DFT results

## V adatom on free-standing 1H-WSe2 monolayer with a W monovacancy, where it lands from above, in a periodic sheet of 80 atoms
HSE06+rVV10 on r²SCAN+rVV10 geometries results
HOMO energy relative to the vacuum level on the atom's side: -5.03 eV
LUMO energy referenced to vacuum at the atom-bearing face: -4.32 eV

## diamond cubic Si in Fd-3m, interstitial F next to interstitial O, charge 0, spin 1/2, about Cs symmetry, nucleus: Si with 4 Si at 2.31 to 2.37 Å and 1 F at 2.49 Å, 2.33 Å from the atom with the most spin
r²SCAN on HSE06 geometries results
remark: this charge is never the stable one; the isotropic part lacks core polarization
isotropic hyperfine interaction with the ²⁹Si nucleus: -52.8 MHz
²⁹Si anisotropic HFCC A_aniso (A∥ = A_iso + 2A_aniso): -1.98 MHz